r2SCAN+D3(BJ) run on trigonal HfZr3Se6Te2 [P3m1], +1.5% equibiaxial strain in (0001) finished: energy relative to the unstrained structure = 4.204 meV/atom, avg. in-plane stress (+ = tension) = 1.665 GPa, DOS near EF (about ±0.4 eV) = 0.180 states/eV per atom
PBEsol run on chalcopyrite ZnSnN2 [I-42d], -1% equibiaxial strain in (001) finished: energy relative to the unstrained structure = 1.409 meV/atom, avg. in-plane stress (+ = tension) = -1.704 GPa
PBEsol run on rhombohedral BeZnSeTe [R3m], uniaxial strain ∥ [1-100]: +3% finished: energy relative to the unstrained structure = 5.235 meV/atom, axial stress under uniaxial loading (tensile positive) = 2.681 GPa
r2SCAN run on tetragonal B2PAs [P-4m2], +0.75% equibiaxial strain in (100) finished: energy relative to the unstrained structure = 1.786 meV/atom, avg. in-plane stress (+ = tension) = 2.979 GPa
PET-MAD-S 1.6 (machine-learned potential) run on In5N2P2As [R3m], +0.8% biaxial strain in the (0001) plane finished: energy relative to the unstrained structure = 1.177 meV/atom, avg. in-plane stress (+ = tension) = 1.123 GPa
r2SCAN run on trigonal SrOs2O6 [P-31m], (0001) in-plane biaxial strain of +1.5%, no out-of-plane cell relaxation finished: energy relative to the unstrained structure = 7.142 meV/atom, avg. in-plane stress (+ = tension) = 5.383 GPa
r2SCAN run on orthorhombic CrNb2CN2 [Immm], +1.5% equibiaxial strain in (010) (remark: doubtful) finished: energy relative to the unstrained structure = 7.964 meV/atom
PBEsol run on monoclinic MgZn3S2Te2 [C2], uniaxial strain ∥ [100]: -1.6% finished: energy relative to the unstrained structure = 1.024 meV/atom, axial stress under uniaxial loading (tensile positive) = -0.839 GPa
MACE-MPA-0 (machine-learned potential) run on BaBi2Al2O7 [R32], -0.75% biaxial strain in the (0001) plane finished: energy relative to the unstrained structure = 0.814 meV/atom, avg. in-plane stress (+ = tension) = -0.933 GPa
SevenNet-l3i5 (machine-learned potential) run on rhombohedral Nb2V3Fe [R-3m], (0001) in-plane biaxial strain of +3%, no out-of-plane cell relaxation finished: energy relative to the unstrained structure = 32.80 meV/atom, avg. in-plane stress (+ = tension) = 11.41 GPa
vdW-DF-cx run on 2H-WTe2, +1.6% uniaxial deformation along [0001], cell otherwise fixed finished: energy relative to the unstrained structure = 1.382 meV/atom, axial stress under uniaxial loading (tensile positive) = 1.046 GPa
SevenNet-0 (machine-learned potential) run on rhombohedral InGaZnO4 [R3m], -2% equibiaxial strain in (0001) finished: energy relative to the unstrained structure = 7.808 meV/atom, avg. in-plane stress (+ = tension) = -5.308 GPa
PET-OMat-S (machine-learned potential) run on GaAlN2 [P-4m2], +1.6% biaxial strain in the (001) plane, other dimensions held finished: energy relative to the unstrained structure = 6.976 meV/atom, avg. in-plane stress (+ = tension) = 6.041 GPa
PBEsol run on monoclinic Mg3ZnSeTe3 [Cm], -1.5% equibiaxial strain in (100) finished: energy relative to the unstrained structure = 3.159 meV/atom, avg. in-plane stress (+ = tension) = -1.137 GPa
r2SCAN run on orthorhombic SnSi3 [Pmmn], -2.25% equibiaxial strain in (010) finished: energy relative to the unstrained structure = 13.08 meV/atom, avg. in-plane stress (+ = tension) = -4.046 GPa
r2SCAN run on InAlP2 [R3m], +2% biaxial strain in the (11-20) plane finished: energy relative to the unstrained structure = 9.036 meV/atom, avg. in-plane stress (+ = tension) = 3.084 GPa
r2SCAN+rVV10 run on orthorhombic AtCl3 [Cmc2_1], under +1.8% shear between [100] and [001] finished: energy relative to the unstrained structure = 0.153 meV/atom, shear stress component = 0.088 GPa
PET-OMat-S (machine-learned potential) run on FeGa2Si [P63/mmc], -3.6% biaxial strain in the (0001) plane finished: energy relative to the unstrained structure = 40.16 meV/atom, avg. in-plane stress (+ = tension) = -13.82 GPa
r2SCAN+D3(BJ) run on HfS3 [P21/m], +4.5% uniaxial strain along [010], other dimensions held finished: energy relative to the unstrained structure = 19.96 meV/atom, axial stress under uniaxial loading (tensile positive) = 6.682 GPa
r2SCAN run on cristobalite-type GeO2 [P4_12_12], (110) in-plane biaxial strain of +3%, no out-of-plane cell relaxation finished: energy relative to the unstrained structure = 3.998 meV/atom, avg. in-plane stress (+ = tension) = 1.382 GPa
MS1 run on tetragonal AlGe2Sb [I-42d], -0.8% equibiaxial strain in (001) finished: energy relative to the unstrained structure = 1.228 meV/atom, avg. in-plane stress (+ = tension) = -0.912 GPa
r2SCAN run on tetragonal Sc2GaAlN4 [P4/mmm], +1.2% equibiaxial strain in (001) finished: energy relative to the unstrained structure = 3.705 meV/atom, avg. in-plane stress (+ = tension) = 4.820 GPa
r2SCAN run on orthorhombic Sr2CdSb2 [Cmc2_1], uniaxial strain ∥ [001]: -1% finished: energy relative to the unstrained structure = 0.278 meV/atom, axial stress under uniaxial loading (tensile positive) = -0.258 GPa
LDA run on tetragonal PdO, uniaxial strain ∥ [001]: +2% finished: energy relative to the unstrained structure = 2.867 meV/atom, axial stress under uniaxial loading (tensile positive) = 3.835 GPa
PET-OMAD-S (machine-learned potential) run on tetragonal Ga2Te5 [I4/m], uniaxial strain ∥ [001]: +1.2% finished: energy relative to the unstrained structure = 0.864 meV/atom, axial stress under uniaxial loading (tensile positive) = 0.778 GPa
LDA run on trigonal ZnCd2Se3 [P3m1], -3% uniaxial deformation along [0001], cell otherwise fixed finished: energy relative to the unstrained structure = 7.566 meV/atom, axial stress under uniaxial loading (tensile positive) = -3.192 GPa
LDA run on trigonal CsRb2At3 [P-3m1], (0001) in-plane biaxial strain of +1%, no out-of-plane cell relaxation finished: energy relative to the unstrained structure = 0.856 meV/atom, avg. in-plane stress (+ = tension) = 0.264 GPa
BLYP run on rhombohedral Ir4P4Te3S [R3], (0001) in-plane biaxial strain of +3%, no out-of-plane cell relaxation finished: energy relative to the unstrained structure = 28.39 meV/atom, avg. in-plane stress (+ = tension) = 7.330 GPa
optB88-vdW run on delafossite YCuO2 [R-3m], uniaxial strain ∥ [11-20]: +1% finished: energy relative to the unstrained structure = 0.612 meV/atom, axial stress under uniaxial loading (tensile positive) = 1.435 GPa
r2SCAN+D3(BJ)-ATM run on monoclinic CsPdBr3 [C2/m], +4.5% equibiaxial strain in (100) finished: energy relative to the unstrained structure = 5.894 meV/atom, avg. in-plane stress (+ = tension) = 0.501 GPa
PBEsol run on TiIrCoGe [I-4m2], -1% uniaxial strain along [001] finished: energy relative to the unstrained structure = 1.072 meV/atom, axial stress under uniaxial loading (tensile positive) = -2.632 GPa
SevenNet-0 (machine-learned potential) run on hexagonal V2CGe [P6_3/mmc], under +2.25% shear between [1-100] and [11-20] finished: energy relative to the unstrained structure = 0.686 meV/atom, shear stress component = 0.820 GPa